First-principles data

compound & system & functional & remark & ground-state intrinsic atomic orbital charge q_IAO of Al [e] \\
\hline
single-layer MoS2 with an amorphous Al2O3 overlayer & Al atom (bonded to 4 O at 1.81 to 1.85 Å and 1 F at 2.04 Å; bonded to the added F; 3.0 Å into the amorphous Al2O3 from the interface) at an O dangling bond (backed by two Al) with F in place of the O (charge 0; 2.0 Å into the amorphous Al2O3 from the interface) in a stack & HSE06 on HSE06+D3(BJ) geometries & one small model of the interface & 1.38 \\